Simulation summary

r2SCAN meta-GGA run on In₂MgCa₃ (P4/mmm, tetragonal) finished: cell volume per atom = 29 Å^3/atom
r2SCAN meta-GGA run on Rh₉FeNb₂ (P4/mmm, tetragonal) finished: cell volume per atom = 14 Å^3/atom